DFT results

Crystal & System & Method & Remark & log10 θ_mol,eq (fractional, non-reactive) at 250 °C \\
\hline
methylated amorphous SiO2 as a model for SiOCH, with 2.8 Si–CH3 nm⁻² and 1.4 OH nm⁻² & tricarbonyl(trimethylenemethane)ruthenium adsorbed on a full inhibitor layer of butyl(dimethylamino)dimethylsilane (bound by SiMe2(nBu)(NMe2) + H* → SiC6H15* + C2H7N; 0.7 per nm²), 1.45 nm² periodic slab, gas held at 10 Pa & transition-state theory on rev-vdW-DF2//r2SCAN+rVV10 & not checked against measurements; one patch of a glass that a learned potential made; the slab may have a lower form; with estimated vibrations & -9.4 \\